[ωB97M-V/SMD//B3LYP-D4 with 12 explicit outer waters] [GeF(OH)(H₂O)](aq), S = 0 state in trigonal-pyramidal geometry: total IAO charge of the explicit outer hydration shell = 0.03 e
[ωB97M-V/SMD//B3LYP-D4 with 12 explicit outer waters] aqueous [Cr(C3H4N2)2(H2O)4]³⁺, octahedral, quartet, ligand bound by 2 ring N, protonated at ring N ×2; ligand, in any protonation state: imidazole: total IAO charge of the explicit outer hydration shell = 0.77 e
[ωB97M-V/SMD//B3LYP-D4 with 12 explicit outer waters] [Hf(C₈H₄O₄)(OH)₂(H₂O)₃](aq), pentagonal bipyramidal, singlet, ligand bound by 2 carboxyl O; ligand, in any protonation state: phthalate: total IAO charge of the explicit outer hydration shell = 0.02 e
[ωB97M-V/SMD//B3LYP-D4 with 12 explicit outer waters] aqueous [Ce(C2H4NO2)(H2O)6]²⁺, dodecahedral, doublet, ligand bound by 1 O on N and 1 carbonyl O, protonated at amide N; ligand, in any protonation state: acetohydroxamate: total IAO charge of the explicit outer hydration shell = 0.38 e
[ωB97M-V/SMD//B3LYP-D4 with 12 explicit outer waters] [Ru(C₂H₃N₃)₂(OH)(H₂O)₃]²⁺ in aqueous solution, octahedral, doublet, ligand bound by 2 ring N, protonated at ring N ×2; ligand, in any protonation state: 1,2,4-triazole: total IAO charge of the explicit outer hydration shell = 0.37 e
[ωB97M-V/SMD//B3LYP-D4 with 12 explicit outer waters] aqueous [Co(C₁₀H₁₂N₂O₈)(OH)]³⁻ ion, octahedral, quartet, ligand bound by 2 amine N and 3 carboxyl O; ligand, in any protonation state: ethylenediaminetetraacetate: total IAO charge of the explicit outer hydration shell = -0.97 e
[ωB97M-V/SMD//B3LYP-D4 with 12 explicit outer waters] aqueous [Ge(C6H5O3)(OH)3(H2O)], octahedral, singlet, ligand bound by 1 carbonyl O and 1 phenolic O; ligand, in any protonation state: maltolate: total IAO charge of the explicit outer hydration shell = -0.16 e
[ωB97M-V/SMD//B3LYP-D4 with 12 explicit outer waters] aqueous [Ru(C10H13N2O8)(H2O)], octahedral, doublet, ligand bound by 2 amine N and 3 carboxyl O, protonated at carboxyl O; ligand, in any protonation state: ethylenediaminetetraacetate: total IAO charge of the explicit outer hydration shell = -0.10 e
[ωB97M-V/SMD//B3LYP-D4 with 12 explicit outer waters] aqueous [Ce(C4H4O5)(H2O)6]⁺, tricapped trigonal prismatic, doublet, ligand bound by 1 alcohol OH and 2 carboxyl O, protonated at coordinated alcohol O; ligand, in any protonation state: L-malate: total IAO charge of the explicit outer hydration shell = 0.27 e
[ωB97M-V/SMD//B3LYP-D4 with 12 explicit outer waters] [Rh(C₂H₃O₂)(H₂O)₅]²⁺ in aqueous solution, octahedral, singlet, ligand bound by 1 carboxyl O; ligand, in any protonation state: acetate: total IAO charge of the explicit outer hydration shell = 0.69 e
[ωB97M-V/SMD//B3LYP-D4 with 12 explicit outer waters] aqueous-phase [Au(SO₄)₂(H₂O)₂]−, square planar, singlet, ligand bound by 2 sulfuryl O; ligand, in any protonation state: sulfate: total IAO charge of the explicit outer hydration shell = 0.06 e
[ωB97M-V/SMD//B3LYP-D4 with 12 explicit outer waters] aqueous [Mn(C2H5NO2)(OH)(H2O)4]²⁺, octahedral, quintet, ligand bound by 1 carboxyl O, protonated at amine N; ligand, in any protonation state: glycinate: total IAO charge of the explicit outer hydration shell = 0.54 e
[ωB97M-V/SMD//B3LYP-D4 with 12 explicit outer waters] [HfF₄(H₂O)₄](aq), eight-coordinate dodecahedral, singlet spin state: total IAO charge of the explicit outer hydration shell = 0.11 e
[ωB97M-V/SMD//B3LYP-D4 with 12 explicit outer waters] aqueous-phase [Bi(C₁₀H₁₂N₂O₈)(H₂O)₂]−, dodecahedral, singlet, ligand bound by 2 amine N and 4 carboxyl O; ligand, in any protonation state: ethylenediaminetetraacetate: total IAO charge of the explicit outer hydration shell = -0.39 e
[ωB97M-V/SMD//B3LYP-D4 with 12 explicit outer waters] aqueous [SiO(C₇H₄O₃)(OH)₂]²⁻ ion, tetrahedral, singlet, ligand bound by 1 phenolic O; ligand, in any protonation state: salicylate: total IAO charge of the explicit outer hydration shell = -0.55 e
[ωB97M-V/SMD//B3LYP-D4 with 12 explicit outer waters] aqueous-phase [Zr(H₃SiO₄)₂(OH)₃(H₂O)]−, octahedral, singlet, ligand bound by 2 O, protonated at O ×6; ligand, in any protonation state: silicate: total IAO charge of the explicit outer hydration shell = -0.12 e
[ωB97M-V/SMD//B3LYP-D4 with 12 explicit outer waters] aqueous-phase [MoO₃(C₆H₅O₃)(H₂O)]−, octahedral, singlet, ligand bound by 1 carbonyl O and 1 phenolic O; ligand, in any protonation state: maltolate: total IAO charge of the explicit outer hydration shell = -0.31 e